Simulation summary

formula; system; functional; remark; energy of the conduction valley at 0.33 of the way from Γ to Z relative to the band edge (undoped host) [eV]
heavily S-doped Si₃Ge (P-4m2) with 6.25% substitution on the Ge sublattice (7.5×10²⁰ cm⁻³); chemically ordered alloy, periodic neutral impurities, r2SCAN lattice of the undoped host, spin-orbit coupling neglected; LAK on r²SCAN geometries; "not checked against measurements; its carriers are neither clearly free nor bound"; 0.156